Simulation summary

Crystal & Space group & observed & Method & Result \\
\hline
K2LiVBr6 & C2/m & - & r²SCAN+rVV10 & ΔHf -1.61 eV per atom \\
beryllium arsenide (Be3As2) & P42/nmc & - & r²SCAN+rVV10 & mass per unit volume 3.99 g/cc; E_coh per atom 3.73 eV per atom \\
Ag5Mg7La6 & P-62m & - & DFT-PBE & G-modulus 12 GPa; Young's modulus E 34 GPa \\
LiBr & P63/mmc & LiBr (NaCl structure, Fm-3m): Young's modulus 37.67 GPa (polycrystal, 298 K, Voigt-Reuss-Hill average of single-crystal constants, from single-crystal elastic constants); LiBr (rock salt, Fm-3m): shear modulus 15.06 GPa (295 K, Hill average of single-crystal elastic constants, ultrasonic pulse) & DFT-r2SCAN & G-modulus 16.6 GPa; Young's modulus E 42 GPa \\
OsRhSr2O6 & I4/m & - & DFT-r2SCAN & maximum local magnetic moment 1.26 μB; saturation magnetisation μ_0M_s 0.28 T; energy of the lowest non-ferromagnetic order relative to the ferromagnetic state 9 meV per magnetic atom \\
ReSrO3 & Pm-3m & - & DFT-r2SCAN & maximum local magnetic moment 1.17 μB; saturation magnetisation μ_0M_s 0.00 T; energy of the lowest non-ferromagnetic order relative to the ferromagnetic state -423 meV per magnetic atom \\
LaPdCu & P63/mmc & - & DFT-r2SCAN & mass per unit volume 7.92 g/cc; signed distance to the hull of all other phases (positive above) 16 meV per atom; E_coh per atom 4.54 eV per atom; total DOS at the Fermi energy 0.62 per eV per atom \\
La3Al4B12 & P4/mmm & - & DFT-PBE & V/N 13.0 Å^3/atom \\
TiSrNa2O4 & I-4 & - & r²SCANh & net spin moment 0.00 μB/atom \\
CoAgF5 & P4/m & - & r²SCAN+U & maximum local magnetic moment 3.06 μB; saturation magnetisation μ_0M_s 0.00 T; energy of the lowest non-ferromagnetic order relative to the ferromagnetic state -32 meV per magnetic atom \\
U2O5 & Cmmm & - & r²SCAN+rVV10 & G-modulus 45 GPa; Young's modulus E 124 GPa \\
TcCs2Br6 & Fm-3m & - & r²SCAN+rVV10 & mass per unit volume 4.66 g/cc; signed distance to the hull of all other phases (positive above) -138 meV per atom; E_coh per atom 3.27 eV per atom \\
CrCo2LiS4 & R-3m & - & DFT-r2SCAN & maximum local magnetic moment 2.72 μB; saturation magnetisation μ_0M_s 0.00 T; energy of the lowest non-ferromagnetic order relative to the ferromagnetic state -91.5 meV per magnetic atom \\
CaPtO6H6 & R3 & - & r²SCAN+rVV10 & mass per unit volume 4.46 g/cc; signed distance to the hull of all other phases (positive above) 20 meV per atom; E_coh per atom 4.15 eV per atom \\
H2POI3 & Cm & - & DFT-HSE06 & computed direct band gap 2.59 eV \\
Mn2NiLiO6 & C2/m & - & DFT-r2SCAN & V/N 10.3 Å^3/atom \\